First-principles data

r2SCAN+rVV10 gives a surface Zr atom (bonded to 6 O, and to Cl of the adsorbate; 1.5 Å below the adsorbate-free surface's top heavy atom; one of 2 alike) beside intact adsorbed SiHCl3 on hydroxylated monoclinic ZrO2(-111), with 4.5 bridging OH per nm² (coverage 0.75 per nm²) (remark: at best metastable, as a reacted form is lower; a bond of the surface opens) a shortest bond length Zr-O of 2.05 Å, a longest bond length Zr-O of 2.31 Å and a bond length Zr-Cl (to the adsorbate) of 2.81 Å.